First-principles data

Al3GaSb4 (P-43m) by HSE06 (remark: doubtful: it includes the strain energy of another functional's geometry) => energy of mixing ΔE_mix (reference states: AlSb and GaSb, both in space group F-43m) 1.303 meV atom⁻¹
AlGaSb2 (P-4m2) by r2SCAN => energy of mixing ΔE_mix (reference states: AlSb and GaSb, both in space group F-43m) 4.088 meV atom⁻¹